With r²SCAN+rVV10, we obtain for RuCp2 adsorbed on hydroxylated α-Al2O3(0001), with 5.1 terminal OH and 5.1 bridging OH per nm² (coverage 0.73 per nm², intact) (remark: a bond of the surface opens) a d<sub>min</sub>(Ru_ads-H_surf) of 2.27 Å and a maximum change in Ru–C bond length upon adsorption of 0.030 Å.

Calculations on a vacancy–N defect pair (V<sub>La</sub>–N<sub>O</sub>) in A-La<sub>2</sub>O<sub>3</sub> (charge -3, spin 1/2, on the O site with 6 La at a mean 2.73 Å, about C1 symmetry, nucleus: O with 4 La at 2.36 to 2.44 Å, 4.72 Å from the atom with the most spin) with DD-PBE0 on HSE06 geometries yield a ¹⁷O A<sub>iso</sub> of -9.52 MHz, an anisotropic ¹⁷O hyperfine coupling constant b (A∥ = a + 2b) of -3.37 MHz, an electric quadrupole interaction constant eQV_zz/h of O-17 of -0.36 MHz and a site spin magnetisation (Voronoi-cell integration) of 0.020 electrons.

With HSE06-D3(BJ)//r²SCAN+rVV10, we obtain for the reaction O-H* + BCl3 + pyridine → O-BCl2* + pyridine·HCl (first ligand exchange) on α-cristobalite SiO<sub>2</sub>(101) with a single-silanol surface concentration of 4.9 × 10¹⁴ cm⁻² (1.63 nm² cell) a calculated electronic gap of the thin slab model with its surface states prior to the reaction step of 7.75 eV, a highest occupied level of the slab relative to the vacuum level before the reaction of -9.20 eV, a lowest unoccupied eigenvalue of the slab prior to the step (E<sub>vac</sub> = 0) of -1.44 eV, a calculated thin-slab band gap including surface states after the reaction and removal of any gaseous product of 7.44 eV, an E<sub>HOMO</sub> (slab, vs. vacuum, after reaction, any gas product removed) of -9.00 eV and an E<sub>LUMO</sub> − E<sub>vac</sub> of the slab after reaction, with any gaseous byproduct removed of -1.56 eV.

Calculations on the reaction MoF6(g) + 3/2 SiHCl3(g) + 3/2 H2(g) → Mo(s) + 3/2 SiF4(g) + 9/2 HCl(g) with ωB97M(2) with measured sublimation enthalpies (remark: the same calculation in ωB97M-V missed its lab check) yield a 298 K reaction enthalpy of -4.64 eV.

With HISS, we obtain for a Ga vacancy with added 2 H near the interface of Al2O3 on GaN(0001) (3.4 Å into the GaN from interface 1, the Ga face, (0001), of GaN against Al2O3) (remark: one site in one model; the defect moves or rebonds away from this site; includes a wider rearrangement of the stack; not checked against measurements) a binding energy against dissociation into 2 free H atoms (positive = bound), with charge +4 conserved of 8.14 eV, a binding energy against dissociation into 2 free H atoms (positive = bound), with charge +3 conserved of 8.30 eV, a binding energy against dissociation into 2 free H atoms (positive = bound), with charge +2 conserved of 8.51 eV, a binding energy against dissociation into 2 free H atoms (positive = bound), with charge +1 conserved of 9.82 eV and a binding energy w.r.t. 2 gas-phase H atoms (positive when bound), mid-gap Fermi level of GaN of 9.57 eV.

With LAK with a full core hole on r²SCAN geometries, we obtain for an O atom (neighbours In at 2.06 Å (which has 6 O), In at 2.11 Å (6 O), In at 2.20 Å (6 O), In at 2.27 Å (5 O)) in amorphous oxide of In and Ga in the atomic ratio 3:1 (defect-free, quenched sample 5, 1 eV broadening, energy scale calibrated to ZnO's measured peak) (remark: such values missed their lab check; a learned potential made the glass) an O K-edge onset energy (σ = 0.25 Mb) of 532.01 eV, a center of gravity of the O K-edge absorption from 528 to 548 eV of 538.34 eV, a location of the 1st of 2 maxima in the O K-edge absorption cross-section of 534.2 eV and an energy of the 2nd of 2 maxima in the oxygen K-edge X-ray absorption spectrum of 537.0 eV.

With rev-vdW-DF2//r²SCAN+rVV10, we obtain for the reaction O-H* + O-Ti(OtBu)3* → (O)2Ti(OtBu)2* + tBuOH (later ligand exchange; following O-H* + Ti(OtBu)4 → O-Ti(OtBu)3* + tBuOH; the grafted Ti is bonded to one O and one OH of the surface) on hydroxylated anatase TiO2(001), with 4.7 terminal OH per nm² (1.28 nm² cell) (remark: r2SCAN+rVV10 missed its lab check on barriers; the path ends above the lowest product, and the step's own rise may be far lower) an E<sub>a</sub>,overall incl. desorption (largest energy increase from any state to a later one) of 1.42 eV.

Calculations on a Ga atom (bonded to 5 O; 2.40 Å from the defect) at interstitial H (charge -1; as a hydroxyl; nearest metals Ga at 2.4 Å, Ga at 2.6 Å, Ga at 2.8 Å, Ga at 2.8 Å and Ga at 2.9 Å) in a-Ga<sub>2</sub>O<sub>3</sub> with DFT (r2SCAN) (remark: such values missed their lab check; a learned potential made the glass; metals trap two of the electrons) yield a ⁷¹Ga quadrupolar coupling constant C_Q of 15.3 MHz and an asymmetry parameter η of the electric field gradient tensor of 0.39.

Calculations on an In atom (bonded to 5 O; 3.90 Å from the defect) at interstitial H (charge +1; as a hydroxyl; nearest metals Ga at 2.5 Å, In at 2.7 Å, In at 2.8 Å, Ga at 3.1 Å and In at 3.1 Å) in amorphous oxide of In and Ga in the atomic ratio 2:1 with LAK on r²SCAN geometries (remark: such values missed their lab check, which had only other elements; a learned potential made the glass; includes a lasting rearrangement of the glass) yield a ¹¹⁵In nuclear quadrupole coupling constant (C_Q) of 176 MHz.

With DFT (r2SCAN), we obtain for a vacancy–C defect pair (V<sub>N</sub>–C<sub>Si</sub>) in β-Si<sub>3</sub>N<sub>4</sub> (on the N site with 3 Si neighbours at a mean 1.74 Å, net spin 0 μB at charge -1 and 1 μB at charge -2, in a metastable form at charge -1) (remark: such energies were too low in their lab check) a vertical transition energy for radiative electron capture, initial charge state -1 of 1.02 eV, a Franck-Condon photoionization energy for electron release from charge -2 of 2.64 eV, a vertical emission energy for radiative capture of a hole by the defect in charge state -2 of 2.35 eV and a Franck-Condon photoionization energy for hole release from charge -1 of 3.97 eV.

Calculations on P at an interstitial site (P<sub>i</sub>) in monoclinic HfO<sub>2</sub> (P2<sub>1</sub>/c) (charge +3, no free-carrier scattering, 1e20 defects/cm³) with r²SCAN + T-matrix and Boltzmann transport (remark: this method missed its lab check on dopants that give free carriers; the defect's scattering is probably a little low; the host's anharmonic force constants fit less well than usual) yield an average phonon-defect relaxation rate 1/τ at 1.5 THz, force-constant change only of 6.7 ns⁻¹, an average phonon-defect relaxation rate 1/τ at 2 THz, force-constant change only of 25 ns⁻¹, an average phonon-defect relaxation rate 1/τ at 3 THz, force-constant change only of 110 ns⁻¹, an average phonon-defect relaxation rate 1/τ at 4 THz, force-constant change only of 150 ns⁻¹, an average phonon-defect relaxation rate 1/τ at 6 THz, force-constant change only of 160 ns⁻¹ and an average phonon-defect relaxation rate 1/τ at 8 THz, force-constant change only of 200 ns⁻¹.

With r²SCAN+rVV10 on rev-vdW-DF2 geometries, we obtain for an ordered monolayer of the alkyne C8H6 (R-C≡CH → RCC* + ½ H2, R = phenyl) on pristine Cu(100) (3.94 molecules per nm², 2 per cell) (remark: not checked against measurements) a reaction energy per molecule relative to the uncoated surface and gas-phase molecules (negative = favorable) of -1.80 eV and a WF of the uncoated surface of 4.69 eV.